1. La7Mo7O30 (R-3), at 300 K: r2SCAN+U phonon frequency below which 50% of the heat is carried for a grain size of 100 nm 53 cm-1, phonon frequency below which 90% of the heat is carried for a grain size of 100 nm 214 cm-1
2. EuSnSbO6 (P312), at 600 K: r²SCAN phonon frequency below which 50% of the heat is carried for a grain size of 100 nm 80 cm-1, phonon frequency below which 90% of the heat is carried for a grain size of 100 nm 279 cm-1
3. InB5O8(OH)2 (C2), at 300 K: r²SCAN phonon frequency below which 50% of the heat is carried for a grain size of 100 nm 129 cm-1, phonon frequency below which 90% of the heat is carried for a grain size of 100 nm 380 cm-1
4. monoclinic HgWO4 (C2/c), calculated at 300 K: r²SCAN phonon frequency below which 50% of the heat is carried for a grain size of 100 nm 59 cm-1, phonon frequency below which 90% of the heat is carried for a grain size of 100 nm 318 cm-1